Simulation summary

According to HSE06, trigonal ZrCuSn [P31m] has a DOS within ~0.4 eV of EF of 0.340 states/eV per atom.
According to PBEsol, palladium at the ruthenium position in cubic NbRuCu4 [F-43m] (25% Pd doping) has a DOS within ~0.4 eV of EF of 0.515 states/eV per atom.
At the rev-vdW-DF2 level, trigonal TaW3S3Se5 [P3m1] shows a DOS within ~0.4 eV of EF of 0.225 states/eV per atom.
According to r²SCAN, Y2Pd3AgAl4 [C222] has a DOS within ~0.4 eV of EF of 0.563 states/eV per atom.